| Formula | Case | Method | Remark | Relative stability of substitutional B (energy above the lowest-energy B state there) [eV] | Relative stability of the B interstitial (energy above the lowest-energy B state there) [eV] |
|---|---|---|---|---|---|
| B diffusion along the coincidence interface of Mo(110) with Ti-terminated TiN(111) | matched at 14:13 surface cells, rotated by 0.8°, TiN strained by 0.2% and -2.7% | GGA-PBEsol | the same calculation in r2SCAN missed its lab check; an idealized interface | 1.36 | 0.00 |